DFT results

FeIn(BO3)2 in R-3 (gap: HSE06, wavelength: 589, thickness: 500) was studied in r2SCAN+U with independent particles and HSE06's gap, where absorption reaches 1 per μm, where its optical absorption edge taken at α = 1 μm⁻¹ equals 3.80 eV. Within r2SCAN with independent particles and HSE06's gap, where absorption reaches 1 per μm, Be2Si2AsP3 in C2 (gap: HSE06, wavelength: 589, thickness: 500) (remark: by direct transitions alone, 1.39 eV above the indirect gap) is found to have an optical absorption edge taken at α = 1 μm⁻¹ of 3.04 eV. Within r2SCAN with independent particles and HSE06's gap, where absorption reaches 1 per μm, cubic antiperovskite Ca3SbN (gap: HSE06, wavelength: 589, thickness: 500) is found to have an optical absorption edge taken at α = 1 μm⁻¹ of 1.12 eV. Mg2Mn2Ta2O9 in P-3c1 (gap: HSE06, wavelength: 589, thickness: 500) was studied in r2SCAN with independent particles and HSE06's gap, where absorption reaches 1 per μm (remark: by direct transitions alone, 0.27 eV above the indirect gap), where its optical absorption edge taken at α = 1 μm⁻¹ equals 4.47 eV. Within r2SCAN+rVV10 with independent particles and HSE06's gap, where absorption reaches 1 per μm, MgMnTe2 in P-4m2 (gap: HSE06, wavelength: 589, thickness: 500) is found to have an optical absorption edge taken at α = 1 μm⁻¹ of 3.28 eV. defect chalcopyrite MnGa2Se4 (gap: HSE06, wavelength: 589, thickness: 500) was studied in r2SCAN with independent particles and HSE06's gap, where absorption reaches 1 per μm, where its optical absorption edge taken at α = 1 μm⁻¹ equals 2.77 eV. Within r2SCAN+U with independent particles and HSE06's gap, where absorption reaches 1 per μm, Cs2MnF4 in I4/mmm (gap: HSE06, wavelength: 589, thickness: 500) (remark: by direct transitions alone, 1.16 eV above the indirect gap) is found to have an optical absorption edge taken at α = 1 μm⁻¹ of 6.35 eV. Sr3(BO3)P in P6_3/mmc (gap: HSE06, wavelength: 589, thickness: 500) was studied in r2SCAN with independent particles and HSE06's gap, where absorption reaches 1 per μm (remark: by direct transitions alone, 0.46 eV above the indirect gap), where its optical absorption edge taken at α = 1 μm⁻¹ equals 3.38 eV. SrZnO2 in Pnma (gap: HSE06, wavelength: 589, thickness: 500) was studied in r2SCAN with independent particles and HSE06's gap, where absorption reaches 1 per μm, where its optical absorption edge taken at α = 1 μm⁻¹ equals 3.90 eV. CuHg2AlS4 in I-4 (gap: HSE06, wavelength: 589, thickness: 500) was studied in r2SCAN with independent particles and HSE06's gap, where absorption reaches 1 per μm, where its optical absorption edge taken at α = 1 μm⁻¹ equals 1.36 eV. Within r2SCAN with independent particles and HSE06's gap, where absorption reaches 1 per μm, Li2CaO2 in P-3m1 (gap: HSE06, wavelength: 589, thickness: 500) (remark: by direct transitions alone, 0.28 eV above the indirect gap) is found to have an optical absorption edge taken at α = 1 μm⁻¹ of 6.67 eV. Within r2SCAN with independent particles and HSE06's gap, where absorption reaches 1 per μm, monoclinic Li2ZrO3 in C2/c (gap: HSE06, wavelength: 589, thickness: 500) (remark: 0.50 eV above the gap) is found to have an optical absorption edge taken at α = 1 μm⁻¹ of 6.03 eV. Within r2SCAN with independent particles and HSE06's gap, where absorption reaches 1 per μm, K2CaH4 in I4/mmm (gap: HSE06, wavelength: 589, thickness: 500) (remark: by direct transitions alone, 0.08 eV above the indirect gap) is found to have an optical absorption edge taken at α = 1 μm⁻¹ of 4.64 eV. Within r2SCAN with independent particles and G0W0's gap, where absorption reaches 1 per μm, wolframite-type ScNbO4 in P2/c (gap: G0W0, wavelength: 589, thickness: 500) (remark: by direct transitions alone, 0.10 eV above the indirect gap) is found to have an optical absorption edge taken at α = 1 μm⁻¹ of 5.67 eV. Within r2SCAN with independent particles and HSE06's gap, where absorption reaches 1 per μm, Mn3Ge5Br16 in Cm (gap: HSE06, wavelength: 589, thickness: 500) (remark: by direct transitions alone, 0.20 eV above the indirect gap) is found to have an optical absorption edge taken at α = 1 μm⁻¹ of 3.82 eV. Ca3PbSe4 in Pmmm (gap: HSE06, wavelength: 589, thickness: 500) was studied in r2SCAN with independent particles and HSE06's gap, where absorption reaches 1 per μm (remark: by direct transitions alone, 0.14 eV above the indirect gap), where its optical absorption edge taken at α = 1 μm⁻¹ equals 2.58 eV.